Compound & Space group & Functional & Calculated electronic band gap [eV] \\
\hline
Cs3PdF5 & P4/mmm, tetragonal & HSE & 4.5 \\
CsCrTe2 & R-3m, rhombohedral & HSE & 1.1 \\